Simulation summary

DFT-LDA predicts that strontium copper oxide (Sr2CuO4) in I4/mmm (+1.5% uniaxial strain along [001]) (remark: doubtful) has a N(E) within ~0.2 eV of E_F of 0.443 states/eV per atom.